DFT results

According to rev-vdW-DF2, CuAgIn2Se4 (I-4) has a mixing energy relative to CuInSe$_2$ and AgInSe$_2$ in the I$\bar{4}$2d structure of 2.951 meV per atom.